Calculated properties

## MnCu2Ga in Fm-3m, started as I4/mmm
rSCAN results
remark: doubtful: it includes the strain energy of another functional's geometry
enthalpy of formation: -0.15 eV atom⁻¹

## Hf4AuGeC2 in P-6m2
PET-OMat-S (machine-learned potential) results
B0: 151 GPa